Computed values

* CH3O on Ir(100): rev-vdW-DF2 (remark: this method missed its lab check) ΔE_form with CH4, H2O and H2 gases as the energy reference 0.59 eV